At the PBE+D3(BJ) level, MoSeS (P-6m2) shows a cell volume per atom of 18.5 A^3/atom.
At the PBEsol level, Ga6AlN3As4 (R3m) (+2% biaxial strain in the (0001) plane) shows a cell volume per atom of 18.1 A^3/atom.
At the GFN1-xTB (tight binding) level, As1 B3 P2 (I-4m2) (+1% uniaxial strain parallel to [100]) shows a cell volume per atom of 12.4 A^3/atom.
At the PBE+D3(BJ) level, Nb1 Sb1 Te4 (P-6m2) shows a cell volume per atom of 27.4 A^3/atom.
At the PBE level, Bi2FeAlO6 (P4/mmm) shows a cell volume per atom of 11.2 A^3/atom.
At the PBE level, V3Ga (vanadium-gallium) (Cmmm) shows a cell volume per atom of 13.8 A^3/atom.
At the PBEsol level, Y6ScAlN8 (C2/m) shows a cell volume per atom of 13.2 A^3/atom.
At the PBE level, Co2 Ni2 Pt1 Si3 (Pm) shows a cell volume per atom of 12.4 A^3/atom.
At the PBE level, ErNiP (P63/mmc) shows a cell volume per atom of 16.5 A^3/atom.
At the PET-OMat-S (machine-learned potential) level, Fe3 Ni2 (C2/m) (-2.25% uniaxial strain parallel to [001]) shows a cell volume per atom of 11.2 A^3/atom.
According to PBEsol, In2F (P-3m1) has a cell volume per atom of 20.0 A^3/atom.
According to PBE, Hg1 Se2 Zn1 (R3m) has a cell volume per atom of 27.0 A^3/atom.